| Crystal | Symmetry | System | Theory | Remark | Defect contribution to the mean phonon scattering rate at 2 THz [ns⁻¹] | Defect contribution to the mean phonon scattering rate at 3 THz [ns⁻¹] | Defect contribution to the mean phonon scattering rate at 4 THz [ns⁻¹] | Defect contribution to the mean phonon scattering rate at 6 THz [ns⁻¹] | Defect contribution to the mean phonon scattering rate at 8 THz [ns⁻¹] | Defect contribution to the mean phonon scattering rate at 12 THz [ns⁻¹] |
|---|---|---|---|---|---|---|---|---|---|---|
| 4H-silicon carbide | P6_3mc | lithium at the silicon position, 4H polytype, quasicubic silicon site, -3 charge state, defect density 1 × 10²⁰ cm⁻³, without phonon-electron scattering | r2SCAN + T-matrix and Boltzmann transport | this method missed its lab check on dopants that give free carriers; the defect's scattering is probably a little low | 0.18 | 0.85 | 2.6 | 13 | 58 | 69 |